DFT results

Task: estimate the transition-state theory on optB88-vdW//r2SCAN+rVV10 result for the reaction [C6H4N3]* + Ru(tmm)(CO)3 → [C6H4N3]Ru(tmm)(CO)2* + CO (Ru(tmm)(CO)3 = tricarbonyl(trimethylenemethane)ruthenium) at a full inhibitor layer of benzotriazole (bound by benzotriazole + OH* → C6H4N3* + H2O; 2.1 per nm²), less one molecule per cell, on amorphous SiO2 film surface with an areal OH density of 4.1/nm² (1.45 nm² supercell, gas pressure 10 Pa) (remark: not checked against measurements; a lower path may exist; an unconfirmed saddle; one patch of a glass that a learned potential made; the reference layer relaxed to a lower form; the slab has a lower form; with estimated vibrations).
Answer: log10 of the first-order rate constant for reaction of the adsorbed species, in s⁻¹, at 250 °C -6.6